First-principles data

## fluorinated β-phase Ga2O3(010) with 11.6 F per square nanometre, top Ga atom (originally bonded to 3 F and 2 O) carrying 1 NH2 (the surface has 1 F fewer), surface area of 1.37 nm² per cell
r2SCAN+rVV10 results
remark: the surface is metastable, as it has a lower form
Bader partial charge on the gallium atom: 2.01 e
Q_Bader(ligands, total): -0.42 e
Δz(Ga), outward positive: 0.02 Å
shortest Ga–surface bond length: 1.85 Å
number of remaining Ga–surface bonds: 4

## GaF3(01-12) carrying one additional GaF3 formula unit, added Ga atom (originally bonded to 6 F) carrying 2 PMe3, surface area of 2.01 nm² per cell
r2SCAN+rVV10 results
remark: a state may be metastable
Bader partial charge on the gallium atom: 1.66 e
Q_Bader(ligands, total): 0.85 e
Δz(Ga), outward positive: 1.01 Å
shortest Ga–surface bond length: 1.95 Å
number of remaining Ga–surface bonds: 2